ordered Cd0.25Hg0.75Se0.25Te0.75 (R3m) by PBEsol => volume 32.9 Å³ per atom
ordered GaP0.5Sb0.5 (I-42d) by LDA => volume 23.3 Å³ per atom